First-principles data

hybrid DFT (HSE06) run on TiGe (#62), on the lattice of TiSi finished: average DOS within approximately ±0.2 eV of the Fermi level = 0.170 states/eV per atom
r²SCAN+rVV10 run on CoWZrSi2 (#119), +3% biaxial strain in the (110) plane finished: average DOS within approximately ±0.2 eV of the Fermi level = 0.584 states/eV per atom, spin polarisation in the vicinity of the Fermi level = -14.33 %, largest single-site spin moment (m_max) = 1.688 μB, total energy per atom referenced to zero strain = 30.62 meV/atom, mean in-plane normal stress in the tension-positive convention = 10.34 GPa
DFT (r2SCAN) run on Y4SbS3 (#139) (remark: doubtful: the average over energy may be far from the value at the Fermi level itself, and can even change the other way) finished: average DOS within approximately ±0.2 eV of the Fermi level = 0.429 states/eV per atom
hybrid DFT (HSE06) run on Bi3Zn4Ba2P (#21), -1.5% biaxial strain in the (001) plane (remark: doubtful) finished: average DOS within approximately ±0.2 eV of the Fermi level = 0.213 states/eV per atom, total energy per atom referenced to zero strain = 4.170 meV/atom
DFT (r2SCAN) run on WVSi2C4 (#156) finished: average DOS within approximately ±0.2 eV of the Fermi level = 0.308 states/eV per atom
WC run on Sn5Ge2Si3 (#44), -1.6% biaxial strain in the (100) plane finished: average DOS within approximately ±0.2 eV of the Fermi level = 0.116 states/eV per atom
DFT (r2SCAN) run on NbPt3 (P63/mmc) finished: average DOS within approximately ±0.2 eV of the Fermi level = 0.578 states/eV per atom
DFT (r2SCAN) run on AgNi3Co2 (#123) finished: average DOS within approximately ±0.2 eV of the Fermi level = 0.807 states/eV per atom, spin polarisation in the vicinity of the Fermi level = -67.63 %, largest single-site spin moment (m_max) = 2.058 μB